Computed values

formula; symmetry; system; theory; remark; result
β-Si3N4; P63/m; interstitial Ag, charge +1; r2SCAN; -; "average Bader charge of 3 N atoms 2.4 Å from the defect center -2.26 e; average Bader charge of 3 Si atoms 2.7 Å from the defect center 3.07 e; average Bader charge of 6 N atoms 2.8 Å from the defect center -2.30 e; average Bader charge of 3 Si atoms 3.1 Å from the defect center 3.08 e"
wurtzite AlN; P63mc, No. 186; vacancy-carbon pair (V_N–C_N), in the q = +2 charge state; r2SCAN; -; "N Bader charge (one atom, 3.9 Å from the defect center) -2.39 e; Al Bader charge (one atom, 3.9 Å from the defect center) 2.37 e; average Bader charge of 2 N atoms 4.1 Å from the defect center -2.39 e; Al Bader charge (one atom, 4.4 Å from the defect center) 2.40 e; N Bader charge (one atom, 4.4 Å from the defect center) -2.40 e; N Bader charge (one atom, 6.1 Å from the defect center) -2.43 e"
amorphous SiO2 with 4.1 OH per nm²; -; "N atom (in a molecule with no bond to the surface; bonded to 2 C; accepting an H bond from O) of intact adsorbed imidazole, coverage 0.69 per nm²"; r2SCAN on r2SCAN+rVV10 geometries; "one small patch, and a learned potential made the glass; the surface is metastable, as it has a lower form"; "ground-state q_Bader(N) -1.31 e; Bader charge on N in the core-hole state, including the charge of the hole -1.16 e; ΔN_Bader of the adsorbate (core-hole state minus ground state, overestimates charge transfer) 0.11"
wurtzite GaN; P63mc, No. 186; oxygen-magnesium pair (O_N–Mg_Ga), charge 0, atom: N with 3 Ga at 1.91 to 1.92 Å and 1 Mg at 2.01 Å, 2.0 Å from the defect; r2SCAN; -; "N Bader charge q (ground state) -1.73 e; Δq_Bader(N) relative to the pristine bulk -0.12 e"
bare TiN(100); -; "N atom (bonded to 3 C; one of 2 alike) of intact adsorbed 1,3-dimethylimidazol-2-ylidene, coverage 0.86 per nm²"; r2SCAN on r2SCAN+rVV10 geometries; the hole is probably overscreened in this small cell; "Bader charge on N in the core-hole state, including the charge of the hole -1.23 e; ΔN_Bader of the adsorbate (core-hole state minus ground state, overestimates charge transfer) 0.88"
hydroxylated monoclinic HfO2(-111), with 2.3 terminal OH and 2.3 bridging OH per nm²; -; "N atom (bonded to 2 C and Si; accepting an H bond from O) of intact adsorbed SiMe2(NMe2)2, coverage 0.76 per nm²"; r2SCAN on r2SCAN+rVV10 geometries; -; "ground-state q_Bader(N) -1.54 e; Bader charge on N in the core-hole state, including the charge of the hole -1.33 e; ΔN_Bader of the adsorbate (core-hole state minus ground state, overestimates charge transfer) 0.11"